{"formula": "Ta2PtSe7", "sg": "C2/m", "xc": "r2SCAN+rVV10", "exfoliation energy [meV/Å²]": 22.4, "exfoliation energy without the dispersion term [meV/Å²]": 4.4}
{"formula": "InS", "sg": "R3m", "xc": "HSE06", "calculated band gap [eV]": 1.66, "measured": "InS (β, orthorhombic, Pnnm): band gap 2.07 eV (indirect)"}
{"formula": "RuPdAl2", "sg": "Pmma", "xc": "r²SCAN", "density [g/cm³]": 7.97, "energy above competing phases [meV/atom]": 29, "cohesive energy [eV/atom]": 5.27, "states at Fermi level [per eV per atom]": 0.29}
{"formula": "CsAlGeO4", "sg": "Pna2_1", "xc": "r²SCAN", "density [g/cm³]": 4.05, "energy above competing phases [meV/atom]": -39, "cohesive energy [eV/atom]": 5.27}